Calculated properties

| compound | symmetry | functional | result |
|---|---|---|---|
| EuFe4Cm3O12 | No. 6 | r2SCAN+U shifted to the HSE06 gap | long-wavelength refractive index 2.26; high-frequency dielectric constant 5.12; n(589 nm) 2.46; optical birefringence (λ → ∞) 0.040; refractive-index anisotropy at 589 nm 0.061; photon energy at which the direct absorption coefficient reaches 1 μm⁻¹ 2.41 eV |
| ScRhP | No. 189 | DFT-r2SCAN | ⟨q_Bader⟩(Sc) 1.61 e; ⟨q_Bader⟩(Rh) -0.56 e; ⟨q_Bader⟩(P) -1.04 e |
| NiCu2Al2 | C2/c | DFT-r2SCAN | E_form -0.34 eV/atom |
| Mg8Rh2Bi3 | No. 65 | DFT-r2SCAN | width of the photon-energy range with hyperbolic dispersion 0.00 eV; average interband ε₂ between 800 and 2500 nm 34 |
| Ba4Au | Cm | DFT-r2SCAN | computed E_g^SOC 0.00 eV |
| Ag3In(IO3)6 | P-1 | r2SCAN shifted to the HSE06 gap | long-wavelength refractive index 2.04; high-frequency dielectric constant 4.17; n(589 nm) 2.10; optical birefringence (λ → ∞) 0.109; refractive-index anisotropy at 589 nm 0.120; V-number 23 |
| Mg6PdAu | No. 139 | DFT-r2SCAN | intraband plasma frequency 6.71 eV; RMS Fermi velocity 10.8 ×10⁵ m/s; resistivity–mean free path product (ρλ) 12.2 ×10⁻¹⁶ Ω m²; minimum plasma frequency 5.99 eV; plasma frequency along the direction where it is highest 7.04 eV; ρλ product along the best axis 11.4 ×10⁻¹⁶ Ω m² |
| (NH4)2TiF6 | No. 164 | r2SCAN+rVV10 | m_h* (ab plane) 17 m₀; hole effective mass along c 9.8 m₀ |
| GdBiO4 | C2/c | DFT-r2SCAN | B/G 2.35; speed of sound (longitudinal) 4.95 km/s; transverse elastic wave velocity v_t 2.58 km/s; Debye velocity 2.88 km/s; Debye temperature (Θ_D) 360 K; glass limit of κ_lat 0.99 W/m·K |
| C7H14Ag2N4S2 | P-1 | r2SCAN+rVV10 | m_h* (4° from a) 1.6 m₀; hole mass 5° off the (010) normal 23 m₀ |
| SrRhPdP2 | No. 119 | DFT-r2SCAN | CIE L* 72; a* coordinate in CIELAB color space 1; CIELAB b* 6; CIE 1976 a,b chroma 6 |
| Cs2Pb2S3 | No. 14 | r2SCAN+rVV10 | avg. Bader vol. (Cs) 39.0 Å^3; avg. Bader vol. (Pb) 32.3 Å^3; avg. Bader vol. (S) 34.5 Å^3 |
| ordered Cs0.6Rb0.4Br | No. 12 | r2SCAN+rVV10 | m_e* 0.39 m₀ |
| LiV6O13 | No. 12 | r2SCAN+U | bare intraband plasma frequency ħω_p 0.73 eV; minimum unscreened ħω_p over polarizations 0.07 eV; lowest volume plasmon energy E_p 9.66 eV; opaque-surface solar absorptance α_sol 77 %; daylight transmittance of a 10 nm film 76 %; width of the photon-energy range with hyperbolic dispersion 0.05 eV |
| Pd2Pt5Sn | No. 55 | DFT-HSE06 | computed bandgap energy 0.00 eV |
| C7H5N3O6 | No. 2 | r2SCAN+rVV10 | occupation n_2p per C atom 2.8; centroid of the occupied C 2p PDOS (E_VBM = 0) -4.28 eV; occupation n_1s per H atom 0.7; centroid of the occupied H 1s PDOS (E_VBM = 0) -4.50 eV; occupation n_2p per O atom 4.3; centroid of the occupied O 2p PDOS (E_VBM = 0) -3.02 eV |
| C7H4BrN | P21/c | r2SCAN+rVV10 | m_h* (8° from a) 9.5 m₀; effective hole mass along a direction tilted 8° from the normal to the a–b plane 19 m₀; m*_h,b 28 m₀ |
| Sr2Rh4PdSb3 | No. 115 | DFT-r2SCAN | bare intraband plasma frequency ħω_p 2.95 eV; minimum unscreened ħω_p over polarizations 2.43 eV; lowest volume plasmon energy E_p 13.50 eV; plasmonic FOM (−Re ε/Im ε) at 633 nm 0.09; opaque-surface solar absorptance α_sol 44 %; daylight transmittance of a 10 nm film 32 % |
| CeDyS3 | No. 62 | r2SCAN shifted to the HSE06 gap | long-wavelength refractive index 2.60; high-frequency dielectric constant 6.78; n(589 nm) 2.65; optical birefringence (λ → ∞) 0.128; refractive-index anisotropy at 589 nm 0.052; photon energy at which the direct absorption coefficient reaches 1 μm⁻¹ 1.58 eV |
| Sc4Pt2Au | No. 166 | DFT-r2SCAN | ε_1 at 633 nm -5.6; Im(ε) at 633 nm 10 |
| Ba2Ni2Ge2N | C2/m | DFT-r2SCAN | density of electronic states at ε_F 0.40 per eV per atom |
| CaPt3P | No. 99 | DFT-r2SCAN | bare intraband plasma frequency ħω_p 4.97 eV; minimum unscreened ħω_p over polarizations 4.26 eV; lowest volume plasmon energy E_p 14.53 eV; plasmonic FOM (−Re ε/Im ε) at 633 nm 0.43; opaque-surface solar absorptance α_sol 40 %; daylight transmittance of a 10 nm film 24 % |
| TmSnGe | No. 63 | DFT-r2SCAN | 11 component of the elastic stiffness tensor in Voigt notation 141 GPa; 12 component of the elastic stiffness tensor in Voigt notation 49.0 GPa; 13 component of the elastic stiffness tensor in Voigt notation 66.2 GPa; 22 component of the elastic stiffness tensor in Voigt notation 92.3 GPa; 23 component of the elastic stiffness tensor in Voigt notation 42.0 GPa; 33 component of the elastic stiffness tensor in Voigt notation 144 GPa |
| BaLaAuS3 | No. 62 | r2SCAN+rVV10 | avg. Bader vol. (Ba) 26.3 Å^3; avg. Bader vol. (La) 20.3 Å^3; avg. Bader vol. (Au) 22.7 Å^3; avg. Bader vol. (S) 28.1 Å^3 |
| AgCuHgSiS4 | I-4 | r2SCAN+SOC | valence-band spin splitting 1 meV; valence-band spin-splitting coefficient α 0.10 eV Å; spin splitting of the conduction band 0.00 meV |
| Na3Tl3NiBr8 | No. 166 | r2SCAN+U+rVV10 shifted to the HSE06 gap | photon energy at which the direct absorption coefficient reaches 1 μm⁻¹ 3.86 eV; computed absorption edge offset above E_g 0.98 eV; photon energy at which the direct absorption coefficient reaches 10 μm⁻¹ 4.84 eV; direct-transition absorption coefficient α(589 nm) 0.00 per μm; η_max of an ideal 0.5 μm thick solar cell (direct transitions only) 0.9 % |
| Ta2MnSi3 | No. 194 | DFT-r2SCAN | saturation magnetization 0.15 T; DOS spin polarization at E_F -14 % |
| SrCaZnAsP | No. 36 | r2SCAN shifted to the HSE06 gap | long-wavelength refractive index 2.92; high-frequency dielectric constant 8.50; n(589 nm) 3.35; optical birefringence (λ → ∞) 0.046; refractive-index anisotropy at 589 nm 0.198; photon energy at which the direct absorption coefficient reaches 1 μm⁻¹ 1.73 eV |
| C6H8N10S2Zn | No. 2 | r2SCAN+rVV10 | effective mass of conduction electrons along a direction inclined 14° to the reciprocal lattice vector a* 4.2 m₀; conduction-band effective mass at 16° from [011] 9.3 m₀; conduction-band effective mass at 20° from [01−1] 26 m₀ |
| Y2ZrPd3Al3 | No. 38 | DFT-r2SCAN | average interband ε₂ between 800 and 2500 nm 26 |
| PaNiRh2 | No. 123 | DFT-r2SCAN | cell volume per atom 15.6 Å³/atom |
| TlLa4Cl5 | No. 12 | r2SCAN+rVV10 | net spin moment 0.00 μ_B/atom |